Calculated properties

compound & case & functional & remark & result \\
\hline
initially clean m-HfO$_{2}$($\bar{1}$11) with an adsorbed HF density of 10.7 × 10¹⁴ cm⁻² & 1.31 nm² supercell & r2SCAN+rVV10 & a rebuilt layer, which a real surface needn't reach & Bader charge before modification (mean), lifted surface O bonded to 2 added H -1.33 e; mean Bader charge on the modified surface, lifted O bonded to 2 added H -1.22 e; average length on the unmodified surface of the back bonds to Hf that stay intact, for surface O later lifted and bonded to 2 added H 1.989 Å; mean intact O–Hf back-bond length after modification for a raised surface O atom bound to 2 added H 2.282 Å \\
Cu(111) + 9.1 I/nm² (adsorbed on the bare surface) & 0.66 nm² supercell & r2SCAN+rVV10 & a rebuilt layer, which a real surface needn't reach & average Bader charge, before surface modification, on surface Cu atoms that receive 1 added I -0.03 e; q_Cu from Bader analysis, averaged over surface Cu with 1 bonded added I, after modification 0.10 e; average initial length of the Cu–Cu back bonds left unbroken by the modification, for surface Cu atoms that bond to 1 added I 2.512 Å; mean bond distance from surface Cu carrying 1 added I to its back-bonded Cu neighbours, intact bonds, after modification 2.512 Å \\
hydroxylated wurtzite ZnO(0001) (5.6 bridging OH/nm²) with 5.5 OH/nm² exchanged for Cl & 1.08 nm² supercell & r2SCAN+rVV10 & the polar slab has an unscreened field & average Bader charge, before surface modification, on surface Zn atoms that receive 1 added Cl 1.31 e; q_Zn from Bader analysis, averaged over surface Zn with 1 bonded added Cl, after modification 1.27 e; d$_{bb}$(Zn–O), mean over intact back bonds, before modification, surface Zn bonded to 1 added Cl 1.982 Å; mean Zn–O back-bond length after modification, intact back bonds of surface Zn bonded to 1 added Cl 1.971 Å \\
rearranged OH-bearing amorphous Al$_{2}$O$_{3}$ surface at an adsorbed HCl coverage of 3.6 nm⁻² & 1.11 nm² supercell & r2SCAN+rVV10 & a rebuilt layer, which a real surface needn't reach; one patch of a glass that a learned potential made & average Bader charge, before surface modification, on surface Al atoms that receive 1 added Cl 2.58 e; q_Al from Bader analysis, averaged over surface Al with 1 bonded added Cl, after modification 2.57 e; d$_{bb}$(Al–O), mean over intact back bonds, before modification, surface Al bonded to 1 added Cl 1.838 Å; mean Al–O back-bond length after modification, intact back bonds of surface Al bonded to 1 added Cl 1.831 Å \\
Si$_{0.5}$Ge$_{0.5}$(100)-(2×1), with one Cl on each dimer atom, after replacing 4.9 Cl per nm² by F & 1.23 nm² supercell & r2SCAN+rVV10 & a rebuilt layer, which a real surface needn't reach; one random arrangement of the alloy & average Bader charge, before surface modification, on surface Si atoms that receive 1 added F 0.94 e; q_Si from Bader analysis, averaged over surface Si with 1 bonded added F, after modification 1.01 e; initial average length of the back bonds to germanium and silicon left intact by the modification, for surface silicon that binds 1 of the introduced fluorine atoms 2.398 Å; bond distance averaged over the intact back bonds from surface Si carrying 1 added F to its Ge and Si neighbors, after modification 2.482 Å \\
α-cristobalite SiO$_{2}$(101) with 4.9 × 10^14 cm⁻² single silanols, after adsorbing 3.7 × 10^14 cm⁻² HF & 1.63 nm² supercell & r2SCAN+rVV10 & - & average Bader charge, before surface modification, on surface Si atoms that receive 1 added F 3.35 e; q_Si from Bader analysis, averaged over surface Si with 1 bonded added F, after modification 3.37 e; d$_{bb}$(Si–O), mean over intact back bonds, before modification, surface Si bonded to 1 added F 1.619 Å; mean Si–O back-bond length after modification, intact back bonds of surface Si bonded to 1 added F 1.606 Å \\
AlN(10-10), with one OH on each top Al and one H on each top N, after replacing 6.5 OH per nm² by F & 0.93 nm² cell & r2SCAN+rVV10 & the starting surface has a lower form & average Bader charge, before surface modification, on surface Al atoms that receive 1 added F 2.52 e; q_Al from Bader analysis, averaged over surface Al with 1 bonded added F, after modification 2.53 e; d$_{bb}$(Al–N), mean over intact back bonds, before modification, surface Al bonded to 1 added F 1.893 Å; mean Al–N back-bond length after modification, intact back bonds of surface Al bonded to 1 added F 1.889 Å \\
Si(100) slab with HBr uptake of 1.7 molecules per square nanometre, built from the bare p(2×2) surface with buckled dimers & 1.18 nm² supercell & r2SCAN+rVV10 & - & average Bader charge, before surface modification, on surface Si atoms that receive 1 added Br 0.32 e; q_Si from Bader analysis, averaged over surface Si with 1 bonded added Br, after modification 0.53 e; average initial length of the Si–Si back bonds left unbroken by the modification, for surface Si atoms that bond to 1 added Br 2.369 Å; mean bond distance from surface Si carrying 1 added Br to its back-bonded Si neighbours, intact bonds, after modification 2.373 Å \\